Ti3SiO(110) surface (No. 63), 11.9 Å thick | DFT-PBEsol | E_surf 2.31 J/m2
Sc3In2Se6(010) surface (No. 12), 17.3 Å thick | DFT (LDA) (remark: doubtful: it includes the strain energy of another functional's geometry) | E_surf 0.94 J/m2
SrCo2Ga5(100) surface (No. 71), 5.9 Å thick | MACE-MPA-0 (machine-learned potential) | E_surf 1.00 J/m2
SrCu4Sn2(101) surface (No. 140), 11.2 Å thick | DFT-r2SCAN | E_surf 0.95 J/m2
BaRh4Sn6(001) surface (No. 121), 4.8 Å thick | PET-OMAD-S (machine-learned potential) | E_surf 1.06 J/m2
LiMgCl2Br(010) surface (No. 11), 9.4 Å thick | DFT-HSE06 | E_surf 0.22 J/m2
Pb5S2SeTe2(010) surface (No. 44), 6.2 Å thick | DFT-r2SCAN | E_surf 0.12 J/m2
CrTi2Te4 (C2/m), (110) surface, 3.6 Å film | DFT-r2SCAN (remark: doubtful: it includes the strain energy of another functional's geometry) | E_surf 0.29 J/m2